Q: What does LAK on r²SCAN geometries give for a Ga atom (neighbours O at 1.87, 1.91, 1.94, 1.96 and 2.05 Å; nearest metal Ga at 2.93 Å; 2.72 Å from the defect) at interstitial H (charge +1; as a hydroxyl; nearest metals Ga at 2.4 Å, Ga at 2.5 Å, Ga at 2.5 Å, Ga at 2.7 Å and Ga at 2.8 Å) in amorphous Ga2O3 (a-Ga2O3) (remark: such values missed their lab check; a learned potential made the glass)?
A: The ⁷¹Ga quadrupole coupling C_Q (eQV_zz/h) is -7.9 MHz and the asymmetry parameter of the nuclear quadrupole interaction is 0.88.

Q: What does r2SCAN meta-GGA give for a Ga atom (bonded to 4 O; 3.21 Å from the defect) at interstitial H (charge +1; as a hydroxyl; nearest metals Zn at 2.5 Å, In at 2.6 Å, Zn at 2.6 Å, Ga at 2.7 Å and Zn at 2.9 Å) in low-density amorphous InGaZnO4 (5.53 g/cm³) (remark: such values missed their lab check; a learned potential made the glass; the structure isn't a minimum in HSE06; includes a lasting rearrangement of the glass)?
A: The ⁷¹Ga quadrupole coupling C_Q (eQV_zz/h) is 15.9 MHz and the asymmetry parameter of the nuclear quadrupole interaction is 0.36.

Q: What does LAK on r²SCAN geometries give for a Ga atom (bonded to 4 O; 3.06 Å from the defect) at an O vacancy holding two H (charge 0; as two H on metals; the missing O was bonded to 2 In and 1 Ga; nearest metals In at 1.8 Å, Ga at 1.8 Å, In at 2.3 Å, Ga at 3.1 Å and Ga at 3.2 Å) in amorphous oxide with a metal composition of In:Ga:Zn = 1:3:2 (remark: such values missed their lab check; a learned potential made the glass)?
A: The ⁷¹Ga quadrupole coupling C_Q (eQV_zz/h) is 12.6 MHz.

Q: What does r²SCAN with semicore states give for a Ga atom (bonded to 5 O at 1.88 to 2.08 Å) in amorphous InGaO_x (In/Ga = 1/2) (pristine, quenched model 2) (remark: such values missed their lab check; a learned potential made the glass)?
A: The ⁷¹Ga quadrupole coupling C_Q (eQV_zz/h) is -15.9 MHz.